Simulation summary

* Ag at the Σ5 (210)[001] symmetric tilt grain boundary in bcc W, one solute atom per 0.90 nm²: PBEsol (remark: only its sign in r2SCAN was checked against measurements) ΔW_sep per solute atom (Rice-Wang), solute at the most stable site of either fracture surface, negative for embrittlement -2.00 eV
* Sc solute at the Σ9(221)[1-10] STGB in bcc Mo, one segregated atom for every 0.89 nm² of boundary: r²SCAN (remark: only its sign was checked against measurements) Rice-Wang embrittlement energy per solute atom, signed negative for embrittlers and positive for cohesion enhancers, solute not redistributed after cleavage 0.04 eV, segregation-induced change in ideal work of fracture per unit area, solute staying at its as-cleaved site 0.01 J/m^2
* Pd impurity in the Σ17 (410)/[001] symmetrical tilt grain boundary of fcc Cu, one segregated atom for every 0.79 nm² of boundary: RPBE (remark: only its sign in r2SCAN was checked against measurements) ΔW_sep per solute atom (Rice-Wang), solute at the most stable site of either fracture surface, negative for embrittlement 0.29 eV
* Mn impurity at the coincidence-matched Ir(111)/Ta(110) (bcc) heterointerface, areal solute density 1/0.77 nm⁻², commensurate 6:5 surface cells, θ = 19.5°, ε(Ta) = 0.8%, -1.3%: RPBE (remark: the same calculation in r2SCAN missed its lab check; an idealized interface, with no sites tried inside the Ta; the conductor would break within itself first) Rice-Wang change in work of separation per solute atom, solute on the Ir fracture surface (negative if embrittling) -0.22 eV
* Hf at the Rh(111)/TiN(111) coincidence interface with Ti-terminated TiN, A = 1.00 nm² per solute, coincidence lattice of 16:13 surface meshes, azimuthal rotation 13.9°, TiN strained by -0.4% and -0.4%: PBEsol (remark: the same calculation in r2SCAN missed its lab check; an idealized interface, with no sites tried inside the TiN; the conductor would break within itself first) change in Griffith work of interfacial separation per solute atom (Rice-Wang, negative if embrittling), solute on the TiN fracture surface 3.75 eV
* Ni at the coincidence-lattice interface of Ru(0001) on Ti(0001), areal solute density 1/1.01 nm⁻², commensurate 16:13 surface cells, θ = 13.9°, ε(Ti) = 2.2%, 2.2%: PBEsol (remark: the same calculation in r2SCAN missed its lab check; an idealized interface, with no sites tried inside the Ti; the conductor would break within itself first) Rice-Wang change in work of separation per solute atom, solute on the Ti fracture surface (negative if embrittling) 0.03 eV